1. SnTlRh3S2 (space group R-3m, no. 166): r2SCAN shifted to the HSE06 gap calculated E_onset − E_g 0.09 eV, direct absorption onset at α = 10 μm⁻¹ 0.75 eV, linear absorption coefficient (direct transitions, 589 nm) 64 per μm, ideal solar cell efficiency for a 0.5 μm thick absorber with direct absorption only 8.3 %
2. Ca2RhCu (space group P21/m): r²SCAN C44 28.6 GPa, C55 23.1 GPa, C66 27.2 GPa, C15 3.6 GPa, C25 -3.3 GPa, C35 -7.0 GPa
3. CeLa2K3Te6 (space group C2/m, no. 12): r2SCAN+rVV10 V/N 38 A^3/atom
4. Sr2CuMnO3S (space group P4/nmm): r²SCAN size of the Mn NMR quadrupolar coupling C_Q 24.8 MHz, highest Mn NQR frequency 7.45 MHz, electric field gradient V_zz at S 2.00 ×10²¹ V/m², EFG asymmetry parameter η at the S site 0.00, size of the S NMR quadrupolar coupling C_Q 3.36 MHz, highest S NQR frequency 1.68 MHz
5. CrGaLiO4 (space group C2/c, no. 15): r2SCAN+U shifted to the HSE06 gap refractive index at 55° from [001] at a wavelength of 589 nm 2.16, refractive index at 589 nm in a direction 11° from the a axis 2.49, index of refraction for b-polarized light (589 nm) 2.51
6. Sn2Ti8Te (space group C2/m, no. 12): r²SCAN number of 5s electrons per tellurium atom in filled states 1.6, band center ε_5s − E_F of occupied Te states -13.33 eV, number of 5p electrons per tellurium atom in filled states 4.3, band center ε_5p − E_F of occupied Te states -5.16 eV
7. Fe2Er2Si2C (space group C2/m, no. 12): r²SCAN number of 5d electrons per erbium atom in filled states 2.2, number of 3d electrons per iron atom in filled states 6.9, band center ε_3d − E_F of occupied Fe states -2.37 eV, number of 3p electrons per silicon atom in filled states 3.0, band center ε_3p − E_F of occupied Si states -3.26 eV, number of 2p electrons per carbon atom in filled states 3.3
8. Zn5Rh6Sb (space group Immm, no. 71): r²SCAN Rh 4d PDOS at E_F (states/eV/Rh atom) 0.46, Zn 3d PDOS at E_F (states/eV/Zn atom) 0.012, Sb 5s PDOS at E_F (states/eV/Sb atom) 0.029, Sb 5p PDOS at E_F (states/eV/Sb atom) 0.15
9. ordered V2W0.5Mo0.5 (space group F-43m, no. 216): r²SCAN number of 3d electrons per vanadium atom in filled states 4.0, band center ε_3d − E_F of occupied V states -1.84 eV, number of 5d electrons per tungsten atom in filled states 4.9, band center ε_5d − E_F of occupied W states -2.35 eV, number of 4d electrons per molybdenum atom in filled states 5.2, band center ε_4d − E_F of occupied Mo states -2.35 eV
10. Nb2SrO6 (space group P21/c, no. 14): r²SCAN energy spacing of the two uppermost valence bands 0.00 eV
11. Er2Co(SO4)2(TeO3)2 (space group P-1): r2SCAN+U electron effective mass in a direction tilted 2 degrees from the a axis 38 m_0
12. InCu3 (space group Pmmn, no. 59): r²SCAN ⟨q_Bader⟩(Cu) -0.12 e, ⟨q_Bader⟩(In) 0.37 e
13. MnRb3H5 (space group I4/mcm, no. 140): r²SCAN formation energy -0.2 eV atom⁻¹
14. TiPbTlBr6 (space group P1, no. 1): r2SCAN+U+rVV10 shifted to the HSE06 gap refractive index at 589 nm in a direction 14° from the a axis 2.19, refractive index at 45° from [001] at a wavelength of 589 nm 2.28, refractive index at 589 nm in a direction 20° from the b axis 2.33
15. Ba2Mg3In4Al (space group P-4m2): r²SCAN G 22.7 GPa, Young modulus 56.9 GPa, Poisson's ratio 0.25, mass per unit volume 4.83 g/cm^3, K 37.9 GPa, elastic anisotropy index Aᵁ 0.24
16. SnNiF4 (space group C2/c, no. 15): r2SCAN+U shifted to the HSE06 gap direct absorption onset at α = 1 μm⁻¹ 4.99 eV, calculated E_onset − E_g 0.09 eV, direct absorption onset at α = 10 μm⁻¹ 5.27 eV, linear absorption coefficient (direct transitions, 589 nm) 0.00 per μm, ideal solar cell efficiency for a 0.5 μm thick absorber with direct absorption only 0.0 %
17. GaBr2 (space group Pnna, no. 52): r2SCAN+rVV10 hole effective mass along [001] 1.6 m_0, m_h* (∥ a) 3.4 m_0, m*_h,b 7.1 m_0
18. C18H30Cl2O2P2PtS2 (space group P-1): r2SCAN+rVV10 average Bader volume of Cl 29.7 Å3
19. Au11PdBa (space group C2/m, no. 12): r²SCAN average Bader volume of Ba 23.2 Å3, average Bader volume of Pd 16.0 Å3, average Bader volume of Au 19.5 Å3
20. ZnSe (space group Fm-3m): r²SCAN Drude plasma frequency 2.40 eV, v_F,rms 3.98 ×10⁵ m/s, bulk resistivity × electron mean free path 43.2 ×10⁻¹⁶ Ω m²
21. PtPd4Ca5 (space group P4/mmm, no. 123): r²SCAN C11 93.4 GPa, C12 49.0 GPa, C13 52.1 GPa, C33 88.1 GPa, C44 29.0 GPa, C66 29.7 GPa
22. NpCa2K3O6 (space group C2/m, no. 12): r2SCAN shifted to the HSE06 gap principal refractive index at 589 nm (axis nearly normal to the ab plane) 1.78, refractive index at 589 nm in a direction 7° from the a axis 1.83, index of refraction for b-polarized light (589 nm) 1.84
23. Hf3TaFe8 (space group R3m): r²SCAN ⟨q_Bader⟩(Hf) 1.35 e, ⟨q_Bader⟩(Ta) 0.66 e, ⟨q_Bader⟩(Fe) -0.59 e
24. GeOF2 (space group P21, no. 4): r2SCAN+rVV10 C46 -0.5 GPa
25. C4H12N2O10P2V2 (space group P21/c): r2SCAN+U+rVV10 C11 69.5 GPa, C12 45.7 GPa, C13 38.4 GPa, C22 107 GPa, C23 37.1 GPa, C33 67.9 GPa
26. ZnRu3Si2 (space group P4/mmm, no. 123): r²SCAN bulk modulus K 241 GPa
27. La3AcO4Cl4 (space group Pmm2): r²SCAN formation energy -3.5 eV atom⁻¹
28. VSc3O7 (space group C2221, no. 20): r²SCAN energy spacing of the two uppermost valence bands 0.17 eV
29. Ca2Pd6BiSb (space group C2/m): r²SCAN Drude plasma frequency 3.57 eV, v_F,rms 6.00 ×10⁵ m/s, bulk resistivity × electron mean free path 25.6 ×10⁻¹⁶ Ω m², ω_p,min 2.38 eV, maximum plasma energy ħω_p 4.14 eV, best-axis ρλ 20.8 ×10⁻¹⁶ Ω m²
30. PdW4V5 (space group P4/mmm, no. 123): r²SCAN spectral width of the hyperbolic regime 0.00 eV, mean imaginary part of the interband dielectric function from 800 to 2500 nm 64
31. Sn2Ir3Sr (space group P6/mmm, no. 191): r²SCAN real dielectric function ε_1(633 nm) -3.3, imaginary part of the dielectric constant at a wavelength of 633 nm 17
32. TcFe2Ba3O9 (space group P-3m1, no. 164): r2SCAN+U magnetization M 0.0 μB/atom